HSE06 hybrid DFT predicts that a neutral Al-on-Hf antisite in Hf3Au2CuAl3 (P31m) (27-atom cell, from the pure elements) (remark: doubtful: it includes the strain energy of another functional's geometry) has a formation energy E_f of 0.92 eV.
AM05 predicts that V_Ti^{×} in MnTi2O4 (I4_1/amd, tetragonal) (supercell size: 28 atoms, reference: pure elements) (remark: doubtful: it includes the strain energy of another functional's geometry) has a formation energy E_f of 1.70 eV.
DFT (PBEsol) gives Y_i^{×} in SrY2Al9 (R-3m, rhombohedral) (supercell size: 48 atoms, reference: pure elements) a formation energy E_f of 2.73 eV.
PET-OMAD-S+D3(BJ) (machine-learned potential) predicts that V_Zn^{×} (site 2 of 3) in CdHg2Zn3Te6 (Cm, monoclinic) (supercell size: 36 atoms, reference: pure elements) has a formation energy E_f of 1.58 eV.
DFT (PBEsol) gives V_Ba^{×} in Ba2ScHfO6 (Fm-3m, cubic) (supercell size: 30 atoms, reference: pure elements) a formation energy E_f of 9.41 eV.
r²SCAN+rVV10 gives V_Li^{×} in Li2PdBr6 (P-31m, trigonal) (supercell size: 27 atoms, reference: pure elements) a formation energy E_f of 4.44 eV.
PET-MAD-S 1.6 (machine-learned potential) predicts that N_i^{×} in LaRh6Ge4 (P-6m2, hexagonal) (supercell size: 33 atoms, reference: pure elements) has a formation energy E_f of 2.05 eV.
HSE06 hybrid DFT gives Zn_Ga^{×} (site 1 of 5) in Ca2ZnGa7 (P-4m2, tetragonal) (supercell size: 30 atoms, reference: pure elements) (remark: doubtful: it includes the strain energy of another functional's geometry) a formation energy E_f of 0.01 eV.
DFT (PBEsol) gives a neutral Ga vacancy (site 1 of 6) in Ga6P3AsSb2 (P3m1) (36-atom cell, from the pure elements) (remark: doubtful) a formation energy E_f of 1.95 eV.
PET-OMAD-S (machine-learned potential) predicts that V_Sn^{×} (next to 6 Te) in Pb4Sn2S3Te3 (P3m1, trigonal) (supercell size: 48 atoms, reference: pure elements) has a formation energy E_f of 0.85 eV.
r2SCAN meta-GGA gives a neutral Nb-on-Ru antisite in NbRuPt2 (P4/mmm) (32-atom cell, from the pure elements) a formation energy E_f of -0.05 eV.
DFT (PBEsol) gives V_Te^{×} (site 1 of 4) in a sheet of Sb4SSeTe4 (supercell size: 20 atoms, reference: pure elements) a formation energy E_f of 1.67 eV.